First-principles data

Compound  Symmetry  System  Functional  Work function [eV]
BeIr$_{2}$Fe(111) slab  Fm$\bar{3}$m  -  r2SCAN  4.96
LaCuRe2O6  R32  (01-15) surface  r2SCAN  4.25
PtCo$_{4}$(100) slab  I4/m  -  r2SCAN  4.38
AlMn$_{3}$NbHf(21$\bar{3}$0) slab  P6$_{3}$mc  -  r2SCAN  3.86
MnMo$_{3}$(110) slab  P4/nmm  -  r2SCAN  4.55
Ni$_{5}$N(001) slab  I4/m  spin-restricted  r2SCAN  4.94
SrGe2  P-3m1  (02-21) surface  r2SCAN  3.56
Heusler FeCo$_{2}$Ge(211) slab  -  -  r2SCAN  4.28
Al$_{2}$GaNi$_{4}$(001) slab  I4/mmm  spin-restricted  r2SCAN  4.17
Al$_{2}$RhFe(213) slab  I4/mmm  -  r2SCAN  4.48
Mn2ZnSn  Cmcm  (010) surface  r²SCAN+rVV10  4.44
Pd$_{5}$CoSi$_{2}$(010) slab  P$\bar{1}$  -  r2SCAN  4.25
NiTiGe(013) slab  Pnma  spin-restricted  r2SCAN  4.44
zirconium monotelluride(110) slab  I4$_{1}$md  -  r2SCAN  3.42
calcium carbide(111) slab  P4$_{2}$/mnm  -  r2SCAN  3.07
Os$_{2}$RuO$_{6}$(110) slab  P4$_{2}$/mnm  -  r2SCAN  5.37